Simulation summary

| formula | symmetry | method | electron effective mass [m_0] |
|---|---|---|---|
| rhombohedral LuSc(BO3)2 | No. 148 | r²SCAN | 2.20 |